Simulation summary

crystal; space group; system; theory; remark; energy of dissociatively adsorbed N2 with adjacent fragments, using the r²SCAN functional [eV]
rhombohedral Co6Fe; #148; (0001) surface plane; DFT-r2SCAN; on (0001), next to Co and Fe; -0.27
tetragonal Al4GaFe5; #123; (001) surface plane; DFT-r2SCAN; on (001), next to Al and Fe; 0.10